Calculated properties

When the (100) surface of WRh (P4/mmm) is calculated with DFT-r2SCAN, the electron work function is 4.21 eV.

When the (010) face of SbTe2Y3 (Immm) is calculated with r²SCAN+rVV10, the electron work function is 3.13 eV.